Relaxed structures from a DFT study of the etch step *Mg + *OH + HF(g) → *Mg-F + H2O(g) (HF turning OH into H2O) on hydroxylated MgO(111), with 13.1 bridging OH per nm²

They can include metastable forms, forms that only their symmetry keeps from distorting, and reference structures, such as a clean host or a free molecule. Many lattices were held, and may come from another functional. Learned potentials proposed many of the starting structures, and made any amorphous part.

A slab (1 F, 25 H, 36 Mg and 48 O atoms), relaxed in r2SCAN+rVV10 with the first 36 atoms held:
110
Lattice="10.2758 0 0 -5.1379 8.8991 0 0 0 22.5" pbc="T T F"
H 0.854 1.482 6
H 5.992 1.482 6
H 3.423 2.966 6
H 8.561 2.966 6
H 0.854 4.449 6
H 5.992 4.449 6
H -1.714 5.932 6
H 3.423 5.932 6
H 0.854 7.415 6
H 5.992 7.415 6
H -1.715 8.898 6
H 3.424 8.898 6
O 0.855 1.48 6.954
O 5.993 1.48 6.954
O 3.424 2.963 6.954
O 8.562 2.963 6.954
O 0.855 4.446 6.954
O 5.993 4.446 6.954
O -1.714 5.929 6.954
O 3.424 5.929 6.954
O 0.855 7.412 6.954
O 5.993 7.412 6.954
O -1.714 8.896 6.954
O 3.424 8.896 6.954
Mg 2.567 1.48 8.017
Mg 7.705 1.48 8.017
Mg -0.002 2.963 8.017
Mg 5.136 2.963 8.017
Mg 2.567 4.446 8.017
Mg 7.705 4.446 8.017
Mg -0.002 5.93 8.017
Mg 5.136 5.93 8.017
Mg -2.57 7.413 8.017
Mg 2.567 7.413 8.017
Mg -0.002 8.896 8.017
Mg 5.136 8.896 8.017
O 4.28 1.48 9.234
O 9.418 1.478 9.231
O 1.712 2.962 9.231
O 6.849 2.964 9.233
O -0.858 4.447 9.23
O 4.279 4.446 9.232
O 1.71 5.93 9.233
O 6.849 5.931 9.234
O -0.859 7.414 9.234
O 4.28 7.413 9.234
O -3.426 8.894 9.236
O 1.712 8.896 9.232
Mg 3.422 0.001 10.443
Mg 0.855 1.48 10.447
Mg 5.994 1.48 10.446
Mg 3.422 2.962 10.448
Mg 8.562 2.958 10.437
Mg 0.859 4.443 10.437
Mg 5.987 4.441 10.438
Mg -1.716 5.933 10.431
Mg 3.423 5.928 10.446
Mg 0.862 7.415 10.438
Mg 5.99 7.417 10.443
Mg 3.426 8.897 10.448
O -0.002 2.963 11.634
O -2.566 4.457 11.647
O -0.014 5.931 11.647
O 5.134 5.925 11.646
O 0.003 8.895 11.646
O 2.567 1.477 11.656
O 7.708 1.484 11.653
O 5.137 2.962 11.652
O 2.563 4.446 11.653
O -2.568 7.407 11.671
O 2.568 7.412 11.652
O 5.139 8.895 11.657
Mg -0.856 4.443 12.817
Mg 6.828 5.9 12.831
Mg -0.822 7.417 12.832
Mg 1.706 0.006 12.885
Mg -0.861 1.495 12.884
Mg 4.278 1.473 12.872
Mg 1.7 2.973 12.884
Mg 6.851 2.954 12.879
Mg 4.278 4.435 12.883
Mg 1.718 5.923 12.879
Mg 4.287 7.411 12.872
Mg 1.722 8.892 12.883
O 0.853 1.482 13.932
O 5.987 1.468 13.927
O 3.417 2.947 13.93
O -1.712 2.998 13.915
O 5.997 4.44 13.919
O 0.824 4.462 13.915
O 3.437 5.928 13.926
O -4.243 7.388 13.938
O 0.857 7.406 13.919
O -1.713 8.85 13.938
O 3.441 8.893 13.93
O -1.745 5.983 14.087
H -2.178 6.729 14.529
H 8.528 0.043 14.882
H 3.508 0.126 14.874
H 0.814 1.55 14.884
H 6.04 1.518 14.879
H 3.4 3.014 14.882
H -1.618 3.175 14.854
H 0.624 4.468 14.854
H 6.103 4.468 14.869
H 3.366 5.907 14.879
H 0.78 7.328 14.869
H 5.837 7.404 14.874
H -1.347 5.295 15.219
F -1.056 4.785 16.063

A slab (1 F, 25 H, 36 Mg and 48 O atoms), relaxed in r2SCAN+rVV10 with the first 36 atoms held:
110
Lattice="10.2758 0 0 -5.1379 8.8991 0 0 0 22.5" pbc="T T F"
H 0.854 1.482 6
H 5.992 1.482 6
H 3.423 2.966 6
H 8.561 2.966 6
H 0.854 4.449 6
H 5.992 4.449 6
H -1.714 5.932 6
H 3.423 5.932 6
H 0.854 7.415 6
H 5.992 7.415 6
H -1.715 8.898 6
H 3.424 8.898 6
O 0.855 1.48 6.954
O 5.993 1.48 6.954
O 3.424 2.963 6.954
O 8.562 2.963 6.954
O 0.855 4.446 6.954
O 5.993 4.446 6.954
O -1.714 5.929 6.954
O 3.424 5.929 6.954
O 0.855 7.412 6.954
O 5.993 7.412 6.954
O -1.714 8.896 6.954
O 3.424 8.896 6.954
Mg 2.567 1.48 8.017
Mg 7.705 1.48 8.017
Mg -0.002 2.963 8.017
Mg 5.136 2.963 8.017
Mg 2.567 4.446 8.017
Mg 7.705 4.446 8.017
Mg -0.002 5.93 8.017
Mg 5.136 5.93 8.017
Mg -2.57 7.413 8.017
Mg 2.567 7.413 8.017
Mg -0.002 8.896 8.017
Mg 5.136 8.896 8.017
O 4.28 1.481 9.232
O 9.418 1.48 9.233
O 1.711 2.963 9.233
O 6.849 2.963 9.234
O -0.858 4.446 9.232
O 4.279 4.446 9.233
O 1.711 5.929 9.234
O 6.848 5.929 9.23
O -0.857 7.413 9.23
O 4.279 7.413 9.232
O -3.427 8.896 9.231
O 1.712 8.896 9.233
Mg 3.423 0.002 10.436
Mg 0.854 1.48 10.445
Mg 5.992 1.48 10.447
Mg 3.424 2.963 10.449
Mg 8.561 2.959 10.442
Mg 0.859 4.445 10.442
Mg 5.989 4.443 10.439
Mg -1.714 5.928 10.429
Mg 3.423 5.93 10.447
Mg 0.86 7.414 10.439
Mg 5.988 7.416 10.436
Mg 3.424 8.895 10.449
O 5.135 5.93 11.644
O -2.567 7.406 11.638
O -0.002 8.897 11.644
O 2.568 1.478 11.652
O 7.705 1.481 11.657
O -0.002 2.963 11.65
O 5.138 2.965 11.657
O 2.566 4.447 11.657
O -2.567 4.451 11.651
O -0.008 5.929 11.651
O 2.565 7.412 11.657
O 5.137 8.894 11.652
Mg -0.856 4.443 12.843
Mg 6.836 5.933 12.825
Mg -0.855 7.425 12.825
Mg 4.272 1.47 12.885
Mg 9.415 1.483 12.88
Mg 1.709 2.966 12.88
Mg 6.844 2.96 12.879
Mg 4.285 4.445 12.88
Mg 1.715 5.931 12.878
Mg 4.292 7.414 12.885
Mg -3.428 8.897 12.865
Mg 1.709 8.891 12.88
O 0.854 1.481 13.928
O 5.99 1.477 13.93
O -1.714 2.994 13.923
O 3.423 2.964 13.932
O 0.828 4.461 13.923
O 6.019 4.466 13.921
F -1.72 5.94 13.89
O 3.426 5.929 13.93
O -4.255 7.398 13.922
O 0.824 7.4 13.921
O -1.716 8.863 13.922
O 3.422 8.897 13.932
H 0.893 1.413 14.88
H 5.965 1.465 14.885
H 3.424 2.931 14.886
H -1.704 2.994 14.878
H 0.823 4.456 14.878
H 6.03 4.54 14.873
H 3.452 5.943 14.885
H -4.129 7.38 14.871
H 0.758 7.429 14.873
H -1.765 8.745 14.872
H 3.45 8.88 14.886
H -2.094 6.58 15.404
O -2.363 7.04 16.23
H -2.04 6.488 16.945

A slab (1 F, 25 H, 36 Mg and 48 O atoms), relaxed in r2SCAN+rVV10 with the first 36 atoms held:
110
Lattice="10.2758 0 0 -5.1379 8.8991 0 0 0 22.5" pbc="T T F"
H 0.854 1.482 6
H 5.992 1.482 6
H 3.423 2.966 6
H 8.561 2.966 6
H 0.854 4.449 6
H 5.992 4.449 6
H -1.714 5.932 6
H 3.423 5.932 6
H 0.854 7.415 6
H 5.992 7.415 6
H -1.715 8.898 6
H 3.424 8.898 6
O 0.855 1.48 6.954
O 5.993 1.48 6.954
O 3.424 2.963 6.954
O 8.562 2.963 6.954
O 0.855 4.446 6.954
O 5.993 4.446 6.954
O -1.714 5.929 6.954
O 3.424 5.929 6.954
O 0.855 7.412 6.954
O 5.993 7.412 6.954
O -1.714 8.896 6.954
O 3.424 8.896 6.954
Mg 2.567 1.48 8.017
Mg 7.705 1.48 8.017
Mg -0.002 2.963 8.017
Mg 5.136 2.963 8.017
Mg 2.567 4.446 8.017
Mg 7.705 4.446 8.017
Mg -0.002 5.93 8.017
Mg 5.136 5.93 8.017
Mg -2.57 7.413 8.017
Mg 2.567 7.413 8.017
Mg -0.002 8.896 8.017
Mg 5.136 8.896 8.017
O 4.278 1.48 9.235
O 9.419 1.479 9.23
O 1.713 2.963 9.233
O 6.848 2.963 9.231
O -0.856 4.445 9.232
O 4.28 4.447 9.233
O 1.711 5.931 9.232
O 6.849 5.929 9.23
O -0.858 7.413 9.233
O 4.28 7.414 9.234
O -3.426 8.896 9.234
O 1.709 8.896 9.233
Mg 0.856 1.483 10.431
Mg 5.994 1.481 10.449
Mg 3.428 2.965 10.444
Mg 8.558 2.963 10.44
Mg 5.993 4.444 10.447
Mg 0.855 4.452 10.439
Mg -1.714 5.928 10.442
Mg 3.421 5.93 10.448
Mg 0.856 7.414 10.449
Mg 5.989 7.403 10.434
Mg -1.708 8.897 10.439
Mg 3.418 8.895 10.441
O 0.001 0.005 11.65
O 7.707 1.479 11.642
O 0.009 2.95 11.647
O 7.706 4.445 11.646
O 2.565 4.451 11.646
O -0.003 5.931 11.649
O -2.572 7.409 11.642
O 5.133 -0.001 11.66
O 2.562 1.476 11.667
O 5.135 2.963 11.655
O 5.135 5.931 11.651
O 2.568 7.417 11.658
Mg -0.854 1.479 12.841
Mg 1.708 2.996 12.843
Mg -3.445 8.862 12.805
Mg 6.859 0.002 12.886
Mg 4.289 1.487 12.886
Mg 6.864 2.961 12.886
Mg 4.279 4.447 12.874
Mg -0.864 4.452 12.865
Mg 1.698 5.933 12.89
Mg 6.844 5.923 12.878
Mg -0.866 7.423 12.866
Mg 4.27 7.408 12.881
O 3.36 0.034 13.946
O 8.588 0.015 13.925
O 5.994 1.481 13.933
O -1.688 2.952 13.907
O 3.402 2.96 13.928
O 0.842 4.446 13.926
O 5.989 4.442 13.928
O -1.72 5.946 13.923
O 3.416 5.927 13.928
O -4.287 7.424 13.91
O 0.835 7.432 13.932
O 0.914 1.515 14.086
H 1.749 1.286 14.523
H 8.65 0.119 14.873
H 6.062 1.499 14.886
H -1.52 2.908 14.852
H 3.431 3.061 14.878
H 0.762 4.276 14.865
H 6.041 4.438 14.881
H -1.683 5.847 14.873
H 3.414 5.933 14.883
H 0.888 7.369 14.884
H -4.283 7.482 14.864
H -1.622 8.732 14.868
H 0.291 2.01 15.232
F -0.109 2.387 16.095

A slab (1 F, 25 H, 36 Mg and 48 O atoms), relaxed in r2SCAN+rVV10 with the first 36 atoms held:
110
Lattice="10.2758 0 0 -5.1379 8.8991 0 0 0 22.5" pbc="T T F"
H 0.854 1.482 6
H 5.992 1.482 6
H 3.423 2.966 6
H 8.561 2.966 6
H 0.854 4.449 6
H 5.992 4.449 6
H -1.714 5.932 6
H 3.423 5.932 6
H 0.854 7.415 6
H 5.992 7.415 6
H -1.715 8.898 6
H 3.424 8.898 6
O 0.855 1.48 6.954
O 5.993 1.48 6.954
O 3.424 2.963 6.954
O 8.562 2.963 6.954
O 0.855 4.446 6.954
O 5.993 4.446 6.954
O -1.714 5.929 6.954
O 3.424 5.929 6.954
O 0.855 7.412 6.954
O 5.993 7.412 6.954
O -1.714 8.896 6.954
O 3.424 8.896 6.954
Mg 2.567 1.48 8.017
Mg 7.705 1.48 8.017
Mg -0.002 2.963 8.017
Mg 5.136 2.963 8.017
Mg 2.567 4.446 8.017
Mg 7.705 4.446 8.017
Mg -0.002 5.93 8.017
Mg 5.136 5.93 8.017
Mg -2.57 7.413 8.017
Mg 2.567 7.413 8.017
Mg -0.002 8.896 8.017
Mg 5.136 8.896 8.017
O 4.28 1.48 9.233
O 9.417 1.479 9.233
O 1.71 2.963 9.233
O 6.849 2.962 9.234
O -0.858 4.445 9.23
O 4.279 4.447 9.232
O 1.712 5.931 9.231
O 6.85 5.929 9.233
O -0.858 7.415 9.231
O 4.28 7.413 9.233
O -3.426 8.895 9.232
O 1.712 8.898 9.235
Mg 0.862 1.477 10.438
Mg 5.99 1.476 10.443
Mg 3.423 2.964 10.446
Mg 8.56 2.96 10.43
Mg 0.859 4.45 10.437
Mg 5.987 4.452 10.438
Mg -1.713 5.935 10.437
Mg 3.422 5.93 10.448
Mg 0.855 7.413 10.447
Mg 5.994 7.413 10.446
Mg -1.712 8.895 10.448
Mg 3.422 8.891 10.443
O -0.013 2.962 11.646
O 5.134 2.967 11.646
O 7.71 4.436 11.647
O -0.002 5.929 11.634
O -5.135 8.896 11.646
O 2.568 1.481 11.651
O 7.708 1.485 11.67
O 2.563 4.447 11.653
O 5.137 5.93 11.651
O -2.568 7.409 11.653
O 2.567 7.415 11.657
O 0.001 8.897 11.657
Mg -0.821 1.476 12.83
Mg 6.828 2.993 12.83
Mg -0.856 4.448 12.818
Mg 1.722 0 12.883
Mg 4.287 1.481 12.872
Mg 1.718 2.969 12.879
Mg 4.278 4.458 12.883
Mg -3.424 5.939 12.879
Mg 1.7 5.919 12.885
Mg -0.861 7.398 12.884
Mg 4.278 7.419 12.872
Mg 1.706 8.887 12.885
O 8.564 0.044 13.938
O 0.857 1.487 13.918
O 6.034 1.505 13.938
O 3.437 2.964 13.926
O 0.823 4.43 13.915
O 5.998 4.452 13.919
O -1.712 5.894 13.915
O 3.418 5.946 13.929
O 0.854 7.411 13.932
O 5.987 7.424 13.926
O -1.697 8.898 13.93
O 8.531 2.908 14.082
H 8.099 2.16 14.52
H 5.846 1.493 14.875
H 0.78 1.563 14.868
H 3.369 2.982 14.879
H 0.623 4.42 14.854
H 6.102 4.423 14.868
H -1.62 5.72 14.855
H 3.404 5.884 14.883
H 0.813 7.344 14.884
H -4.238 7.375 14.879
H 3.507 8.775 14.876
H -1.745 8.852 14.883
H -1.347 3.589 15.219
F -1.056 4.089 16.069

A slab (1 F, 25 H, 36 Mg and 48 O atoms), relaxed in r2SCAN+rVV10 with the first 36 atoms held:
110
Lattice="10.2758 0 0 -5.1379 8.8991 0 0 0 22.5" pbc="T T F"
H 0.854 1.482 6
H 5.992 1.482 6
H 3.423 2.966 6
H 8.561 2.966 6
H 0.854 4.449 6
H 5.992 4.449 6
H -1.714 5.932 6
H 3.423 5.932 6
H 0.854 7.415 6
H 5.992 7.415 6
H -1.715 8.898 6
H 3.424 8.898 6
O 0.855 1.48 6.954
O 5.993 1.48 6.954
O 3.424 2.963 6.954
O 8.562 2.963 6.954
O 0.855 4.446 6.954
O 5.993 4.446 6.954
O -1.714 5.929 6.954
O 3.424 5.929 6.954
O 0.855 7.412 6.954
O 5.993 7.412 6.954
O -1.714 8.896 6.954
O 3.424 8.896 6.954
Mg 2.567 1.48 8.017
Mg 7.705 1.48 8.017
Mg -0.002 2.963 8.017
Mg 5.136 2.963 8.017
Mg 2.567 4.446 8.017
Mg 7.705 4.446 8.017
Mg -0.002 5.93 8.017
Mg 5.136 5.93 8.017
Mg -2.57 7.413 8.017
Mg 2.567 7.413 8.017
Mg -0.002 8.896 8.017
Mg 5.136 8.896 8.017
O 4.281 1.482 9.237
O 9.418 1.479 9.232
O 1.712 2.962 9.23
O 6.847 2.961 9.232
O -0.859 4.445 9.233
O 4.281 4.446 9.235
O 1.711 5.93 9.229
O 6.849 5.929 9.231
O -0.858 7.414 9.231
O 4.282 7.412 9.234
O -3.426 8.898 9.232
O 1.711 8.894 9.233
Mg 0.855 1.478 10.449
Mg 5.992 1.474 10.444
Mg 3.421 2.957 10.438
Mg 8.565 2.96 10.44
Mg 0.853 4.447 10.441
Mg 5.996 4.444 10.433
Mg -1.713 5.933 10.441
Mg 3.417 5.938 10.434
Mg -4.28 7.419 10.442
Mg 0.852 7.414 10.447
Mg -1.713 8.895 10.45
Mg 3.426 8.897 10.448
O 7.71 1.48 11.646
O 0.001 2.964 11.646
O 2.564 4.449 11.64
O 7.689 4.445 11.649
O -0.003 5.93 11.645
O -2.572 7.412 11.644
O 2.571 1.483 11.66
O 5.136 2.971 11.668
O 5.141 5.922 11.652
O 2.57 7.413 11.651
O -0.001 8.898 11.655
O 5.14 8.893 11.657
Mg 6.877 2.948 12.847
Mg 4.26 4.477 12.802
Mg 6.845 5.928 12.849
Mg -0.847 1.49 12.888
Mg 4.283 1.469 12.887
Mg 1.723 2.966 12.866
Mg -0.851 4.448 12.861
Mg 1.708 5.937 12.879
Mg -0.865 7.402 12.885
Mg 4.281 7.425 12.88
Mg -3.426 8.887 12.887
Mg 1.713 8.896 12.875
O 8.566 0.005 13.928
O 0.882 1.488 13.931
O 6.002 1.495 13.928
O -1.706 2.973 13.924
O 3.49 3.002 13.946
O 0.87 4.443 13.923
O -1.735 5.915 13.907
O 3.437 5.923 13.909
O 0.855 7.416 13.929
O 5.994 7.387 13.924
O -1.712 8.896 13.932
O 6.006 4.379 14.096
H 5.356 3.819 14.547
H 8.558 0.017 14.883
H 6.074 1.445 14.88
H 0.784 1.481 14.882
H 3.229 2.96 14.866
H 8.46 3.141 14.862
H 0.751 4.457 14.871
H -1.823 5.776 14.853
H 3.474 5.909 14.864
H 6.041 7.289 14.874
H 0.817 7.383 14.883
H -1.726 8.825 14.885
H 6.805 4.576 15.227
F 7.364 4.661 16.08
